[PBEsol ΔSCF on r²SCAN+rVV10 geometries] amorphous HfO2 with 6.7 OH groups/nm², F atom (bonded to W; accepting an H bond from O; one of 4 alike) of intact adsorbed WF6, coverage = 0.84/nm2 (remark: not checked against measurements; one small patch, and a learned potential made the glass; partly dissociated, with a bond stretched by over 18%; a bond of the surface opens): F 1s core-level shift with respect to W-bound F in gaseous WF6 = -3.72 eV